Compound	Space group	Case	Functional	Remark	Result
second transition state in the aqueous oxidation of the Si-Si bond of SiF3-Si(SiH3)(GeH3)2 (a cluster model of SiGe) by peracetic acid	-	3 further explicit waters, etchant at 1 mol/L, multistep oxidation; at this point: Si-O forms, Si-Si breaks, O-O breaks and H transfer	B3LYP-D4/C-PCM	-	Si–Si(leaving group) distance 2.416 angstrom; magnitude of the imaginary wavenumber 415 cm-1
zinc-blende GaAs	F-43m	Ag on Ga's site, charge -1, spin 1/2, about C1 symmetry, nucleus: As with 3 Ga at 2.42 to 2.44 Å and 1 Ag at 2.55 Å, with the most spin	PBEsol on HSE06 geometries	sensitive to the k-mesh	Voronoi spin population of the atom 0.195 electrons
B1 MgO	-	iron interstitial, most stable configuration on the diffusion path	r2SCAN	a rival form or path lies close; not checked against measurements	trace of the relaxation volume tensor for q = +2, E_F at the VBM 25.4 Å3; relaxation volume ΔV_rel of the +2 charge state, Fermi energy at the conduction band edge 45.0 Å3
adsorbate-free NiAl(110)	-	ordered monolayer of the phosphonic acid C10H6F17O3P (R-PO(OH)2 → RPO3H* + ½ H2, R = 1H,1H,2H,2H-perfluorodecyl), 3.46 × 10¹⁴ molecules/cm², 2 per cell	rev-vdW-DF2	this kind of calculation missed its lab check; such changes were mostly too negative	coating-induced work function change -0.42 eV
the aqueous cleavage of the Si-Si bond of SiH(SiH3)2-SiH3 (a cluster model of silicon) by F⁻	-	no further explicit waters, etchant at 1 mol/L, associative path	LC-ωPBE-D3(BJ)/SMD//B3LYP-D4	this method missed its lab check; no saddle was found, so a constrained structure stands in for it; with so few waters the separated reactants lie too high, so the etchant seems too reactive	relative Gibbs energy of TS2 (Si-Si cleavage, 25 °C, separated reactants = 0) 69.2 kJ mol⁻¹
a-SiO2 (4.1 OH/nm²)	-	C atom (in C3H7O2V; bonded to H, O and 2 C) of the adsorbed product of the step O-H* + O-VO(OiPr)2* → (O)2VO(OiPr)* + iPrOH (earlier: VO(OiPr)3 binds at O-H and loses OiPr as iPrOH), adsorbate coverage of 0.69 per nm²	r²SCAN ΔSCF on r²SCAN+rVV10 geometries	its lab check passed, but had no case like this; one small patch, and a learned potential made the glass; the surface is metastable, as it has a lower form; the product may have lower forms	C 1s core-level binding energy (CLBE, from the surface's pre-adsorption vacuum level, aligned to one measured peak) 292.51 eV
adsorbate-free Mo(110)	-	Si atom (in CH3Si; bonded to C, and to 4 Mo of the surface) of reacted SiMeCl3 (split into CH3Si (on Mo) and 3 × Cl (on Mo)), adsorbate coverage of 0.89 per nm²	PBEsol ΔSCF on r²SCAN+rVV10 geometries	not checked against measurements; other products may be lower	core-level Si 2p3/2 binding-energy shift (relative to Si bonded to C and 3 Cl in gaseous SiMeCl3, after adding the adsorbate-free surface's work function) -5.30 eV
Co_Mo+V_Te defect complex in free-standing 2H-MoTe2 single layer	-	-	HSE06	the defect holds the carrier little better than the perfect sheet does; a charge is only barely stable; such values missed their lab check	E(−/2−) - E_VBM 1.50 eV; E_CBM - E(−/2−) 0.07 eV; absolute (-1/-2) transition level (vacuum level = 0) -3.72 eV
Ga7AlAs8	#216	carbon atom occupying a gallium lattice site, ordered compound, not a random alloy, Wyckoff site 4a, 4 × As at d_avg = 2.46 Å	r2SCAN	-	N_unpaired (q = +1) 0.0; N_unpaired (q = 0) 1; N_unpaired (q = -1) 0.0; local magnetic moment on the C atom in charge state 0, within its PAW sphere 0.12 μB
In-Ga-Zn oxide (amorphous, 2:1:2 metal atomic ratio)	-	Ga atom (bonded to 4 O; to 5 O without the defect; 2.32 Å from the defect) at an O vacancy holding one H (charge +1; as H on metal; the missing O was bonded to 1 Ga and 3 Zn; nearest metals Zn at 2.0 Å, Zn at 2.2 Å, Ga at 2.3 Å, Zn at 2.7 Å and Zn at 3.3 Å)	r2SCAN	not checked against measurements; a learned potential made the glass; without the cell's charged background, about 0.2 eV higher per unit of positive charge; with the core hole its sign may differ	initial-state Ga 1s binding energy relative to the average for gallium in the defect-free film 0.40 eV; Ga 1s binding energy shift without final-state effects, relative to the same atom in the absence of the defect 0.51 eV
β-Ga2O3	-	complex of the lithium interstitial and a beryllium atom occupying a gallium lattice site, energetically preferred configuration in each charge state	HSEsol	not checked against measurements	minimum principal component of the elastic dipole tensor for q = 0 (positive = expansive) -7.4 eV; intermediate eigenvalue of the elastic dipole tensor in charge state 0 (positive for lattice expansion) -1.1 eV; largest principal value of the elastic dipole tensor in charge state 0 (positive for lattice expansion) 9.0 eV
Au on Ru's site in amorphous Ru80P20	-	mean over sites	PBEsol on r²SCAN geometries	not checked against measurements; a learned potential made the glass; sites were chosen for an easy hop of the host's atom	attractive interaction energy with a neighbouring Ru vacancy (negative if repulsive) 0.44 eV; barrier to jump into a neighbouring Ru vacancy 0.62 eV
gas-phase encounter complex of WCl5 and SiH3OH leading to W(OSiH3)Cl4 and HCl	-	doublet; second reactant: a molecular model of a lone silanol, in its smallest model; surface modeled: silica	ωB97X-D3(BJ)	-	S − ΣS(free reactants) at 298 K, 1 bar -159.7 J/(mol K); sum of Hirshfeld charges on the atoms of the first reactant -0.19 e; spin density summed over the first reactant's atoms 0.98
[VOF3(OH)]2− in water	-	distorted trigonal bipyramidal, doublet	B3LYP-D4/C-PCM with no outer waters	-	shortest vanadium–fluorine bond length 1.905 angstrom; largest vanadium–fluorine bond distance 1.929 angstrom; V–oxo bond length 1.625 angstrom; V–OH distance 1.916 angstrom
VSi2	P6222	He trapped at a vacancy of V, He next to 10 Si and 4 V	r2SCAN	-	q_Bader(He) -0.11 e; He Bader volume 4.8 Å3
2H-WS2	-	hydrogen interstitial, total spin moment of 1 μB in the 0 charge state and 0 μB in the -1 charge state	DD-r²SCAN	such values missed their lab check	luminescence band width at 0 K for capture of an electron by the defect with charge 0 0.12 eV; free-to-bound emission linewidth at 0 K (hole capture in charge state -1) 0.11 eV